[DFT-PBEsol] Cd2MgS5Zn2 [Imm2], (001) biaxial strain, ε = +0.5% (remark: without LO-TO splitting): top zone-centre optical mode = 380 1/cm
[hybrid DFT (HSE06)] PbS4Te2Zn5 [Cm]: ρ = 5.105 g/cm³, mean nearest-neighbour distance = 2.453 Å, unit cell dimension a = 15.44 Å, unit-cell parameter b = 4.094 Å, lattice constant c = 9.999 Å, angle between the a and c axes of the conventional cell = 109.1 °
[PET-OMat-S (machine-learned potential)] Cd5STe5Zn [P3m1]: elastic constant C44 = 12.42 GPa, Voigt-Reuss-Hill Poisson ratio ν_VRH = 0.330, polycrystalline P-wave velocity = 3.231 km/s, speed of sound (shear waves, polycrystal) = 1.628 km/s, θ_D from elastic constants = 168.7 K
[Stillinger-Weber (force field)] Cd2ZnSeTe2 [Cm]: lowest zone-centre optic mode frequency (negative when imaginary) = 69.30 1/cm
[hybrid DFT (HSE06)] As4BGaIn2 [Pmm2]: mean atomic volume = 22.9 Å3/atom
[r²SCAN+rVV10] I2Pb [Cmc21]: calculated bandgap = 2.59 eV [experimental value: I2Pb (phase not stated): band gap = 2.5 eV (bulk)]
[LDA (VWN)] AsBiRh2Ti2 [P-4m2]: calculated E_g (direct) = 0.691 eV
[LAK] C4TaTi2W [Pmm2]: mean atomic volume = 11.1 Å3/atom
[DFT (r2SCAN)] BaCuGaPd [R3m], (0001) biaxial strain, ε = +1.5%: unit cell dimension a = 4.455 Å, lattice constant c = 16.68 Å, ρ = 6.553 g/cm³, mean nearest-neighbour distance = 2.717 Å, min. Pd–1NN distance = 2.586 Å, d_max from Pd to its first coordination shell = 2.662 Å
[hybrid DFT (HSE06)] Y4Zr2CN5 [C2/m]: calculated bandgap = 0.00 eV
[hybrid DFT (HSE06)] As2Ga4PSb [P-4m2]: calculated bandgap = 1.10 eV
[hybrid DFT (HSE06)] O3ScY [R3c]: calculated bandgap = 6.27 eV [experimental value: O3ScY (amorphous): band gap = 6.0 eV (film)]
[hybrid DFT (HSE06)] CsRbH4P2 [Pm]: calculated bandgap = 2.91 eV
[optB88-vdW] Al2CuLiSe4 [I-4]: mean atomic volume = 22.8 Å3/atom
[DFT (LDA)] Mo2PtW [P4/mmm]: density of states within about 0.2 eV of the Fermi energy = 0.796 states/eV per atom, average band velocity magnitude at E_F = 6.178 10⁵ m/s, polycrystalline shear modulus in the Voigt-Reuss-Hill approximation = 134.9 GPa, modulus of elasticity (Hill average) = 354.2 GPa, elastic constant C11 = 418.5 GPa, elastic constant C12 = 263.2 GPa
[SOGGA] RuNi2Al2Ge [I4/mmm]: formation energy per atom = -0.54 eV atom⁻¹